* Y6Sc4InGaN12 (space group C2/m): PBEsol electron effective mass 0.22 mₑ
* KNaBi₂Hf₄O₁₂ (space group No. 25): PBE electron effective mass 0.51 mₑ